Computed values

When interstitial Rh in amorphous Si2N2O (defect charge 0, ensemble average over cells) is calculated with PBEsol on r2SCAN geometries (remark: not checked against measurements; a learned potential made the glass; the guest binds to a flaw of the glass in some cells; a lower path may be missing), the activation barrier for moving 10 Å from the ground-state site is 2.30 eV. When interstitial W in amorphous Al3O3N (defect charge +3, ensemble average over cells) is calculated with DFT-r2SCAN (remark: not checked against measurements; a learned potential made the glass; an electronic state is unsure), the activation barrier for moving 10 Å from the ground-state site is 5.14 eV. We ran DD-PBE0 on r2SCAN geometries on an extra La atom in amorphous Ta3N5 (charge +3, mean over cells) (remark: not checked against measurements; a learned potential made the glass; a lower path may be missing) and found that its activation barrier for moving 10 Å from the ground-state site is 6.36 eV. We ran PBEsol on r2SCAN geometries on interstitial Co in amorphous SrTiO3 (defect charge 0, ensemble average over cells) (remark: not checked against measurements; a learned potential made the glass; charge or spin leaves the guest in some cells; an electronic state is unsure) and found that its activation barrier for moving 10 Å from the ground-state site is 2.14 eV. We ran HSE06 on r2SCAN geometries on a surplus Ir atom in BPSG with three B and two P atoms per 14 Si atoms (defect charge 0, ensemble average over cells) (remark: not checked against measurements; the glass is a bond-switching model) and found that its activation barrier for moving 10 Å from the ground-state site is 2.43 eV. When interstitial Ir in amorphous Ga2O3 (defect charge +2, ensemble average over cells) is calculated with HSE06 on r2SCAN geometries (remark: not checked against measurements; a learned potential made the glass; charge or spin leaves the guest in some cells; an electronic state is unsure; a lower path may be missing; the glass settles at the lowest site, which raises the barrier), the activation barrier for moving 10 Å from the ground-state site is 4.18 eV. We ran r2SCAN+rVV10 on r2SCAN geometries on interstitial Co in amorphous As2Se3 (defect charge +1, ensemble average over cells) (remark: the same calculation in r2SCAN missed its lab check; a learned potential made the glass; the guest binds to a flaw of the glass in some cells; a lower path may be missing) and found that its activation barrier for moving 10 Å from the ground-state site is 1.20 eV. When interstitial La in amorphous ZrO2 (defect charge +3, ensemble average over cells) is calculated with DFT-r2SCAN (remark: not checked against measurements; a learned potential made the glass; a lower path may be missing), the activation barrier for moving 10 Å from the ground-state site is 6.05 eV. We ran PBEsol on r2SCAN geometries on interstitial Rh in amorphous TiSi2O6 (defect charge +1, ensemble average over cells) (remark: not checked against measurements; a learned potential made the glass) and found that its activation barrier for moving 10 Å from the ground-state site is 1.27 eV. We ran HSE06 on r2SCAN geometries on an extra Rh atom in densified amorphous SiO2 (defect charge 0, ensemble average over cells) (remark: not checked against measurements; the glass is a bond-switching model) and found that its activation barrier for moving 10 Å from the ground-state site is 0.98 eV. When an interstitial Au in organosilicate glass (SiCOH) with a methyl-to-Si ratio of 1 (defect charge 0, ensemble average over cells) is calculated with DD-PBE0 on r2SCAN geometries (remark: not checked against measurements; the glass is a bond-switching model; a saddle is unconfirmed; a lower path may be missing), the activation barrier for moving 10 Å from the ground-state site is 1.11 eV. When interstitial Co in amorphous Hf2Si2O5N2 (defect charge 0, ensemble average over cells) is calculated with DD-PBE0 on r2SCAN geometries (remark: not checked against measurements; a learned potential made the glass), the activation barrier for moving 10 Å from the ground-state site is 1.90 eV. We ran DFT-r2SCAN on an interstitial Ti atom in amorphous hydrogenated silicon carbonitride, a-SiCN:H, containing 39 at.% H (defect charge 0, ensemble average over cells) (remark: not checked against measurements; the glass is a bond-switching model; a lower path may be missing) and found that its activation barrier for moving 10 Å from the ground-state site is 3.72 eV. We ran HSE06 on r2SCAN geometries on an interstitial Ti in organosilicate glass (SiCOH) with a methyl-to-Si ratio of 1 (defect charge 0, ensemble average over cells) (remark: not checked against measurements; the glass is a bond-switching model; a saddle is unconfirmed; an electronic state is unsure; a lower path may be missing; charge or spin leaves the guest in some cells) and found that its activation barrier for moving 10 Å from the ground-state site is 4.18 eV. When an interstitial W atom in borosilicate glass with a B:Si ratio of 4:15 (defect charge 0, ensemble average over cells) is calculated with HSE06 on r2SCAN geometries (remark: not checked against measurements; the glass is a bond-switching model; a saddle is unconfirmed), the activation barrier for moving 10 Å from the ground-state site is 3.71 eV. We ran r2SCAN+rVV10 on r2SCAN geometries on an extra tungsten atom in fluorosilicate glass (SiOF) with F content of 7% (defect charge 0, ensemble average over cells) (remark: not checked against measurements; the glass is a bond-switching model; a lower path may be missing; an electronic state is unsure) and found that its activation barrier for moving 10 Å from the ground-state site is 2.88 eV. When an extra La atom in amorphous SrTiO3 (charge +3, mean over cells) is calculated with r2SCAN+rVV10 on r2SCAN geometries (remark: not checked against measurements; a learned potential made the glass; a lower path may be missing), the activation barrier for moving 10 Å from the ground-state site is 4.51 eV. When an extra Ir atom in organosilicate glass (SiCOH) with one methyl group to three Si (charge +1, mean over cells) is calculated with DD-PBE0 on r2SCAN geometries (remark: not checked against measurements; the glass is a bond-switching model; a saddle is unconfirmed; a lower path may be missing; an electronic state is unsure), the activation barrier for moving 10 Å from the ground-state site is 4.29 eV. When interstitial Mo in amorphous CaMgSi2O6 (defect charge +3, ensemble average over cells) is calculated with HSE06 on r2SCAN geometries (remark: not checked against measurements; a learned potential made the glass; a lower path may be missing), the activation barrier for moving 10 Å from the ground-state site is 4.34 eV. When an extra Rh atom in amorphous Ta3N5 (charge +1, mean over cells) is calculated with PBEsol on r2SCAN geometries (remark: not checked against measurements; a learned potential made the glass), the activation barrier for moving 10 Å from the ground-state site is 2.51 eV. We ran r2SCAN+rVV10 on r2SCAN geometries on an interstitial Y atom in amorphous hydrogenated silicon carbonitride, a-SiCN:H, containing 21 at.% H (defect charge +1, ensemble average over cells) (remark: not checked against measurements; the glass is a bond-switching model; the guest binds to a flaw of the glass in some cells; the glass settles at the lowest site, which raises the barrier; a lower path may be missing) and found that its activation barrier for moving 10 Å from the ground-state site is 3.93 eV. When interstitial Mo in amorphous Hf2Si2O5N2 (defect charge +2, ensemble average over cells) is calculated with HSE06 on r2SCAN geometries (remark: not checked against measurements; a learned potential made the glass), the activation barrier for moving 10 Å from the ground-state site is 3.54 eV. We ran r2SCAN+rVV10 on r2SCAN geometries on an extra Co atom in amorphous SiO2 with one OH group to six Si (charge 0, mean over cells) (remark: not checked against measurements; the glass is a bond-switching model; a saddle is unconfirmed; a lower path may be missing) and found that its activation barrier for moving 10 Å from the ground-state site is 2.20 eV. When interstitial Ru in amorphous ZrSiO4 (defect charge 0, ensemble average over cells) is calculated with PBEsol on r2SCAN geometries (remark: not checked against measurements; a learned potential made the glass; an electronic state is unsure), the activation barrier for moving 10 Å from the ground-state site is 2.26 eV.